| Formula | System | Functional | Remark | Result |
|---|---|---|---|---|
| Si(100)-(2×1):Cl with one Cl per dimer atom | etch step (*Si)2(*SiCl)Si• + CH2F2(g) → (*Si)2(*SiCl)SiF + CH2F(g) (the dangling bond taking F from CH2F2), A_cell = 1.18 nm² | HSE06-D3(BJ)//r2SCAN+rVV10 | this method missed its lab check on barriers; its electronic state is in doubt; semilocal DFT tends to lower or remove radicals' barriers | activation energy E_a with respect to the adsorbed reactant state 0.95 eV; TS energy relative to isolated reactants 0.76 eV; transition-state energy relative to the adsorbed products 1.31 eV; overall energy barrier (largest increase from any state to a subsequent one, including desorption) 0.95 eV |
| InGaZnO4 (amorphous, quench rate = 3 K/ps) | O atom (bonded to 2 In and 1 Zn; 2.99 Å from the defect) at an O vacancy holding one H (charge +1; as H on metal; the missing O was bonded to 1 In, 1 Ga and 2 Zn; nearest metals Ga at 1.9 Å, Zn at 2.1 Å, Zn at 2.5 Å, In at 2.6 Å and Ga at 3.5 Å) | HSE06 on r2SCAN geometries | such values missed their lab check; a learned potential made the glass | nuclear quadrupole coupling constant C_Q of ¹⁷O 5.82 MHz |
| gas-phase silylation Ir(acac)(CO)2 + Si2H6 → Ir(SiH3)(CO)2 + SiH3OC(CH3)(CHC(CH3)(O)) | acac: acetylacetonate | PW6B95-D3(BJ)//ωB97X-D3(BJ) | not checked against measurements | enthalpy change of the reaction at 298 K 83.1 kJ mol⁻¹ |
| Hf in place of one Si atom in the top plane of the Si-terminated PtSi(011) surface | axes b < a < c | BEEF-vdW on rescaled rev-vdW-DF2 geometries | the same calculation in rev-vdW-DF2 missed its lab check on pure metals | substitution energy of Hf for Si relative to bulk Hf and bulk Si 0.39 eV; seg. energy (ref. like site at depth 5.1 Å, negative favors this site) 0.17 eV |
| tetragonal (P42/nmc) HfO2 with Lu on 3.12% of the cation sites and Ta on 3.12% of the cation sites | stress-free, one quasi-random Hf30LuTaO64 cell | r²SCAN | the same calculation in r2SCAN+rVV10 missed its lab check; the tetragonal cell is distorted, and is tetragonal only on average; the cell is held, and may deform if free; functionals disagree widely | ⟨ε^S⟩, static relative permittivity 35.5; smallest principal component of the clamped static dielectric tensor 18.8; intermediate principal clamped static permittivity ε^S 35.2; maximum principal value of the clamped static dielectric tensor (constant strain) 52.4 |
| gas-phase reaction SiCl(CH3)3 + CH3OH → SiCl(CH3)2(OCH3) + CH4 | - | PW6B95-D3(BJ)//ωB97X-D3(BJ) | - | enthalpy change of the reaction at 298 K -113.1 kJ mol⁻¹ |
| the aqueous cleavage of the Si-N bond of Si(NH2)2(OH)-N(SiH3)2 (a cluster model of silicon nitride) by water (helped by H3PO4) | 3 further explicit waters, etchant at 1 mol/L, associative path | ωB97M-V/C-PCM//B3LYP-D4 | this method missed its lab check | Gibbs free energy of intermediate 7 (adduct) relative to the separated reactants at 25 °C 4.4 kJ mol⁻¹; Gibbs energy of the eighth transition state relative to the separated reactants (H transfer, 25 °C) 14.7 kJ/mol; Gibbs energy of the eighth intermediate relative to the separated reactants (adduct, 25 °C) -18.6 kJ/mol; Gibbs energy of the ninth transition state relative to the separated reactants (Si-N breaks, 25 °C) -3.3 kJ/mol; ΔG of the product complex vs. separated reactants (25 °C) -60.6 kJ mol⁻¹ |
| Pca2_1 HfO2 (010) slab in vacuum (8 cation layers) | bare slab, in-plane cell relaxed, areas taken before relaxation, polar axis [001] | r2SCAN on r2SCAN+rVV10 geometries | not checked against measurements | surface formation energy (mean of both faces) 2.06 J/m²; energy measured from that of the bulk P21/c monoclinic structure 485.5 meV per cation; ΔE_bulk of the parent phase relative to the m-phase (P21/c) 61.7 meV per cation; absolute electrostatic potential energy difference between the vacuum regions on either side of the slab 0.00 eV |